First-principles data

r2SCAN+rVV10 run on B1 Cs1 Se3 [P2_1/c] finished: ΔE_f = -0.71 eV atom⁻¹
DFT-PBE run on Ge1 In4 La3 [I4/mcm] finished: crystallographic density D_x = 6.83 g/cm3, energy relative to competing phases = 8 meV atom⁻¹, E_coh = 3.82 eV atom⁻¹, density of states at the Fermi level = 0.73 per eV per atom
DFT-PBE run on Hf1 N4 Sr4 [P-1] finished: crystallographic density D_x = 5.44 g/cm3, energy relative to competing phases = -49 meV atom⁻¹, E_coh = 4.72 eV atom⁻¹
DFT-r2SCAN run on C2 Na2 [I4/mmm] finished: net magnetic moment μ = 0.00 μ_B/atom
DFT-r2SCAN run on B2 C1 Ni2 Y1 [I4/mmm] finished: crystallographic density D_x = 6.18 g/cm3, E_coh = 6.13 eV atom⁻¹, density of states at the Fermi level = 0.55 per eV per atom
DFT-r2SCAN run on Dy1 K1 O8 S2 [P-3m1] finished: ΔE_f = -2.24 eV atom⁻¹
DFT-r2SCAN run on Ag1 Al3 Sc2 [P6_3/mmc] finished: volume = 18.1 Å³/atom
DFT-r2SCAN run on Ge1 V1 Y1 [I4/mmm] finished: crystallographic density D_x = 6.03 g/cm3, energy relative to competing phases = 115 meV atom⁻¹, E_coh = 4.83 eV atom⁻¹, density of states at the Fermi level = 0.61 per eV per atom
r2SCAN+U run on Co1 O6 Sr2 Ta1 [Fm-3m] finished: crystallographic density D_x = 7.23 g/cm3, energy relative to competing phases = -21 meV atom⁻¹
DFT-r2SCAN run on SnRu2O2Cl4 [C2/m] finished: crystallographic density D_x = 4.78 g/cm3, energy relative to competing phases = 251 meV atom⁻¹, E_coh = 3.80 eV atom⁻¹
r2SCAN+U run on Na1 Ni1 O2 [C2/c] finished: ΔE_f = -1.34 eV atom⁻¹
DFT-r2SCAN run on Cu2 Mn1 Zn1 [Fm-3m] finished: net magnetic moment μ = 0.99 μ_B/atom
r2SCAN+rVV10 run on Ac1 Ge1 Si1 Zn2 [I4mm] finished: ΔE_f = -0.45 eV atom⁻¹
r2SCAN+D4 run on Ge2 Te1 [P-3m1] finished: calculated band-gap energy = 0.00 eV
DFT-r2SCAN run on Ca3 Eu1 H2 N2 [R-3m] finished: ΔE_f = -0.81 eV atom⁻¹
DFT-r2SCAN run on Lu2 Nb1 O8 Ta1 [P2] finished: volume = 11.8 Å³/atom
DFT-r2SCAN run on W2CoOsB2 [Pmc21] finished: volume = 11.0 Å³/atom
r2SCAN+U run on Co1 Cr3 Li3 O8 [R-3m] finished: volume = 9.2 Å³/atom
DFT-r2SCAN run on B3 O6 Sc1 [C2] finished: incompressibility = 80 GPa
r2SCAN+U run on Ra2NbMoO6 [Fm-3m] finished: volume = 14.4 Å³/atom
r2SCAN+U run on Pb2Mn7O9 [Imm2] (remark: the magnetic order is undecided) finished: net magnetic moment μ = 0.28 μ_B/atom
DFT-r2SCAN run on Cu2ZnCl4 [Pmn21] finished: net magnetic moment μ = 0.00 μ_B/atom
DFT-r2SCAN run on Al3 Ba2 Ca1 Si3 [P6_3/mcm] finished: net magnetic moment μ = 0.00 μ_B/atom
DFT-r2SCAN run on Bi2 Ir1 [Pnnm] finished: elastic shear modulus = 39 GPa, elastic modulus = 105 GPa
r2SCAN+rVV10 with independent particles and HSE06's gap run on Cd2 P2 Sr2 Te1 [R-3m], gap: HSE06, wavelength: 589, thickness: 500 finished: independent-particle electronic dielectric constant = 7.96
DFT-r2SCAN run on LiTl2O2F3 [P-3m1] finished: volume = 18.3 Å³/atom
r2SCAN0 run on RbLi2F3 [I4/mmm] finished: volume = 11.9 Å³/atom
DFT-PBE run on Li5 N2 Ni1 [P-3m1] finished: net magnetic moment μ = 0.12 μ_B/atom
DFT-r2SCAN run on B2 Ir3 Zr1 [P6/mmm] finished: crystallographic density D_x = 14.78 g/cm3, energy relative to competing phases = 63 meV atom⁻¹, E_coh = 7.22 eV atom⁻¹, density of states at the Fermi level = 0.35 per eV per atom
r2SCAN+U+rVV10 run on Cl6 Cr1 Rb2 Sn1 [I4/m] finished: calculated band-gap energy = 1.12 eV
DFT-r2SCAN run on O4 Rh1 V1 [P2/c] finished: crystallographic density D_x = 6.11 g/cm3, E_coh = 5.40 eV atom⁻¹, density of states at the Fermi level = 0.073 per eV per atom
DFT-r2SCAN run on NaTl2RhF6 [Fm-3m] finished: elastic shear modulus = 23 GPa, elastic modulus = 60 GPa